{"formula": "InGaZnO4 in the amorphous state", "case": "O atom (bonded to 1 In and 2 Ga; 3.07 Å from the defect) at an O vacancy (charge +2; the missing O was bonded to 2 In and 1 Ga; nearest metals In at 2.3 Å, In at 2.5 Å, Ga at 3.0 Å, In at 3.2 Å and Ga at 3.4 Å)", "xc": "DFT-r2SCAN", "remark": "not checked against measurements; a learned potential made the glass; without the cell's charged background, about 0.2 eV higher per unit of positive charge; with the core hole its sign may differ", "initial-state O 1s core-level binding energy shift relative to the O average in the defect-free film [eV]": 0.36, "change in the atom's initial-state O 1s binding energy on introducing the defect [eV]": 0.18}
{"formula": "amorphous In-Zn oxide (In:Zn = 1:3)", "case": "O atom (bonded to 1 In and 3 Zn; 2.60 Å from the defect) at an O vacancy holding one H (charge +1; as H on metal; the missing O was bonded to 1 In and 3 Zn; nearest metals Zn at 1.9 Å, In at 2.1 Å, Zn at 2.3 Å, Zn at 2.8 Å and Zn at 3.2 Å)", "xc": "DFT-r2SCAN", "remark": "not checked against measurements; a learned potential made the glass; without the cell's charged background, about 0.2 eV higher per unit of positive charge; with the core hole its sign may differ", "initial-state O 1s core-level binding energy shift relative to the O average in the defect-free film [eV]": 0.48, "change in the atom's initial-state O 1s binding energy on introducing the defect [eV]": 0.19}
{"formula": "amorphous In-Ga-Zn oxide (In:Ga:Zn = 1:4:1)", "case": "O atom (bonded to 1 In and 2 Ga; 2.68 Å from the defect) at interstitial H (charge +1; as a hydroxyl; nearest metals In at 2.4 Å, Ga at 2.5 Å, Ga at 2.6 Å, Ga at 2.8 Å and Ga at 3.0 Å)", "xc": "DFT-r2SCAN", "remark": "not checked against measurements; a learned potential made the glass; without the cell's charged background, about 0.2 eV higher per unit of positive charge; with the core hole its sign may differ", "initial-state O 1s core-level binding energy shift relative to the O average in the defect-free film [eV]": 0.15, "change in the atom's initial-state O 1s binding energy on introducing the defect [eV]": 0.35}
{"formula": "amorphous Ga-Zn oxide (Ga:Zn = 2:1)", "case": "O atom (bonded to 3 Ga; 3.64 Å from the defect) at interstitial H (charge -1; as a hydroxyl; nearest metals Ga at 2.4 Å, Ga at 2.4 Å, Ga at 2.5 Å, Ga at 2.5 Å and Ga at 2.6 Å)", "xc": "DFT-r2SCAN", "remark": "not checked against measurements; a learned potential made the glass; metals trap two of the electrons, and in HSE06 such forms are almost never as stable as charge +1; without the cell's charged background, about 0.2 eV higher per unit of positive charge; with the core hole its sign may differ", "initial-state O 1s core-level binding energy shift relative to the O average in the defect-free film [eV]": -0.34, "change in the atom's initial-state O 1s binding energy on introducing the defect [eV]": -1.20}
{"formula": "amorphous indium gallium zinc oxide with an atomic ratio of In:Ga:Zn = 2:1:1", "case": "O atom (bonded to 2 In and 1 Ga; 3.77 Å from the defect) at an O vacancy (charge +2; the missing O was bonded to 2 In and 1 Ga; nearest metals In at 2.2 Å, Ga at 2.9 Å, Zn at 3.2 Å, In at 3.4 Å and Ga at 3.8 Å)", "xc": "DFT-r2SCAN", "remark": "not checked against measurements; a learned potential made the glass; without the cell's charged background, about 0.2 eV higher per unit of positive charge; with the core hole its sign may differ", "initial-state O 1s core-level binding energy shift relative to the O average in the defect-free film [eV]": -0.28, "change in the atom's initial-state O 1s binding energy on introducing the defect [eV]": -0.17}
{"formula": "amorphous indium gallium zinc oxide with an atomic ratio of In:Ga:Zn = 1:1:4", "case": "O atom (bonded to 2 In and 2 Zn; 3.86 Å from the defect) at an O vacancy (charge 0; the missing O was bonded to 4 Zn; nearest metals Zn at 1.7 Å, Zn at 1.9 Å, Zn at 1.9 Å, Zn at 3.0 Å and In at 3.4 Å)", "xc": "DFT-r2SCAN", "remark": "not checked against measurements; a learned potential made the glass; with the core hole its sign may differ", "initial-state O 1s core-level binding energy shift relative to the O average in the defect-free film [eV]": -0.16, "change in the atom's initial-state O 1s binding energy on introducing the defect [eV]": -0.08}
{"formula": "amorphous In-Ga-Zn oxide (In:Ga:Zn = 1:1:2)", "case": "O atom (bonded to 2 In and 2 Zn; 3.57 Å from the defect) at an O vacancy holding one H (charge +1; as H on metal; the missing O was bonded to 2 In and 2 Zn; nearest metals Zn at 1.8 Å, In at 2.1 Å, In at 2.3 Å, Zn at 2.5 Å and In at 3.1 Å)", "xc": "DFT-r2SCAN", "remark": "not checked against measurements; a learned potential made the glass; without the cell's charged background, about 0.2 eV higher per unit of positive charge; with the core hole its sign may differ", "initial-state O 1s core-level binding energy shift relative to the O average in the defect-free film [eV]": -0.19, "change in the atom's initial-state O 1s binding energy on introducing the defect [eV]": -0.01}
{"formula": "amorphous In-Ga-Zn oxide (In:Ga:Zn = 3:1:2)", "case": "O atom (bonded to 1 In, 1 Ga and 1 Zn; 3.92 Å from the defect) at an O vacancy holding one H (charge -1; as H on metal; the missing O was bonded to 3 In; nearest metals In at 1.5 Å, In at 2.2 Å, Ga at 2.5 Å, In at 2.7 Å and In at 3.5 Å)", "xc": "DFT-r2SCAN", "remark": "not checked against measurements; a learned potential made the glass; it may ionize in a larger cell; metals trap two of the electrons, and in HSE06 such forms are almost never as stable as charge +1; includes a lasting rearrangement of the glass; without the cell's charged background, about 0.2 eV higher per unit of positive charge; with the core hole its sign may differ", "initial-state O 1s core-level binding energy shift relative to the O average in the defect-free film [eV]": 0.00, "change in the atom's initial-state O 1s binding energy on introducing the defect [eV]": -0.08}
{"formula": "amorphous InGaO_x (In/Ga = 1/2)", "case": "O atom (bonded to 2 In and 1 Ga; 3.97 Å from the defect) at interstitial H (charge -1; as H on metal; nearest metals In at 1.8 Å, Ga at 2.1 Å, Ga at 3.1 Å, Ga at 3.4 Å and Ga at 3.7 Å)", "xc": "DFT-r2SCAN", "remark": "not checked against measurements; a learned potential made the glass; usually not the lowest form at this charge; without the cell's charged background, about 0.2 eV higher per unit of positive charge; with the core hole its sign may differ", "initial-state O 1s core-level binding energy shift relative to the O average in the defect-free film [eV]": -0.73, "change in the atom's initial-state O 1s binding energy on introducing the defect [eV]": -0.09}
{"formula": "amorphous indium gallium zinc oxide with an atomic ratio of In:Ga:Zn = 5:1:3", "case": "O atom (bonded to 3 In and 1 Zn; to 3 In without the defect; 2.53 Å from the defect) at interstitial H (charge -1; as H on metal; nearest metals In at 2.0 Å, In at 2.1 Å, In at 2.3 Å, Zn at 2.8 Å and Ga at 3.4 Å)", "xc": "DFT-r2SCAN", "remark": "not checked against measurements; a learned potential made the glass; usually not the lowest form at this charge; without the cell's charged background, about 0.2 eV higher per unit of positive charge; with the core hole its sign may differ", "initial-state O 1s core-level binding energy shift relative to the O average in the defect-free film [eV]": -0.53, "change in the atom's initial-state O 1s binding energy on introducing the defect [eV]": 0.06}
{"formula": "amorphous indium gallium zinc oxide with an atomic ratio of In:Ga:Zn = 2:2:1", "case": "O atom (bonded to 1 In and 2 Zn; 3.61 Å from the defect) at interstitial H (charge -1; as a hydroxyl; nearest metals In at 2.5 Å, Zn at 2.5 Å, In at 2.9 Å, Zn at 3.0 Å and In at 3.2 Å)", "xc": "DFT-r2SCAN", "remark": "not checked against measurements; a learned potential made the glass; metals trap two of the electrons, and in HSE06 such forms are almost never as stable as charge +1; includes a lasting rearrangement of the glass; without the cell's charged background, about 0.2 eV higher per unit of positive charge; with the core hole its sign may differ", "initial-state O 1s core-level binding energy shift relative to the O average in the defect-free film [eV]": -0.77, "change in the atom's initial-state O 1s binding energy on introducing the defect [eV]": -0.14}
{"formula": "amorphous In-Ga-Zn oxide (In:Ga:Zn = 10:1:1)", "case": "O atom (bonded to 3 In; 3.35 Å from the defect) at interstitial H (charge +1; as a hydroxyl; nearest metals In at 2.6 Å, In at 2.7 Å, In at 2.7 Å, Ga at 2.9 Å and In at 3.0 Å)", "xc": "DFT-r2SCAN", "remark": "not checked against measurements; a learned potential made the glass; without the cell's charged background, about 0.2 eV higher per unit of positive charge; with the core hole its sign may differ", "initial-state O 1s core-level binding energy shift relative to the O average in the defect-free film [eV]": -0.31, "change in the atom's initial-state O 1s binding energy on introducing the defect [eV]": 0.06}
{"formula": "amorphous GaZnO_x (Ga/Zn = 1/5)", "case": "O atom (bonded to 1 Ga and 3 Zn; 2.80 Å from the defect) at an O vacancy (charge +2; the missing O was bonded to 4 Zn; nearest metals Zn at 2.3 Å, Zn at 2.7 Å, Zn at 2.8 Å, Zn at 3.4 Å and Zn at 3.7 Å)", "xc": "DFT-r2SCAN", "remark": "not checked against measurements; a learned potential made the glass; without the cell's charged background, about 0.2 eV higher per unit of positive charge; with the core hole its sign may differ", "initial-state O 1s core-level binding energy shift relative to the O average in the defect-free film [eV]": 1.41, "change in the atom's initial-state O 1s binding energy on introducing the defect [eV]": 0.87}
{"formula": "amorphous In-Ga-Zn oxide (In:Ga:Zn = 4:2:3)", "case": "O atom (bonded to 1 Ga and 3 Zn; 2.98 Å from the defect) at interstitial H (charge -1; as H on metal; nearest metals Zn at 1.7 Å, In at 2.0 Å, Zn at 2.4 Å, Ga at 3.2 Å and In at 3.2 Å)", "xc": "DFT-r2SCAN", "remark": "not checked against measurements; a learned potential made the glass; usually not the lowest form at this charge; without the cell's charged background, about 0.2 eV higher per unit of positive charge; with the core hole its sign may differ", "initial-state O 1s core-level binding energy shift relative to the O average in the defect-free film [eV]": 0.00, "change in the atom's initial-state O 1s binding energy on introducing the defect [eV]": -0.13}
{"formula": "amorphous In2O3", "case": "O atom (bonded to 3 In; 2.72 Å from the defect) at an O vacancy (charge +2; the missing O was bonded to 4 In; nearest metals In at 2.5 Å, In at 2.6 Å, In at 2.6 Å, In at 2.8 Å and In at 3.3 Å)", "xc": "DFT-r2SCAN", "remark": "not checked against measurements; a learned potential made the glass; without the cell's charged background, about 0.2 eV higher per unit of positive charge; with the core hole its sign may differ", "initial-state O 1s core-level binding energy shift relative to the O average in the defect-free film [eV]": 0.26, "change in the atom's initial-state O 1s binding energy on introducing the defect [eV]": 0.37}
{"formula": "Ga2O3 in the amorphous state", "case": "O atom (bonded to 3 Ga; 3.47 Å from the defect) at interstitial H (charge -1; as H on metal; nearest metals Ga at 1.5 Å, Ga at 2.3 Å, Ga at 3.0 Å, Ga at 3.4 Å and Ga at 3.5 Å)", "xc": "DFT-r2SCAN", "remark": "not checked against measurements; a learned potential made the glass; usually not the lowest form at this charge; includes a lasting rearrangement of the glass; without the cell's charged background, about 0.2 eV higher per unit of positive charge; with the core hole its sign may differ", "initial-state O 1s core-level binding energy shift relative to the O average in the defect-free film [eV]": 0.47, "change in the atom's initial-state O 1s binding energy on introducing the defect [eV]": -0.07}